DFT results

When a surface F atom (bonded to Al, and to Hf of the adsorbate; accepting an H bond from N; level with the adsorbate-free surface's top heavy atom; one of 2 alike) beside intact adsorbed Hf(NMe2)4 on AlN(10-10), with one F on each top Al and one H on each top N (coverage 1.08 per nm²) is calculated with r2SCAN+rVV10, the interatomic distance between bonded F and Al atoms is 1.82 Å, the distance from surface F to the bonded Hf atom of the adsorbate is 2.29 Å and the accepted H-bond length (H···acceptor, N donor) is 1.74 Å.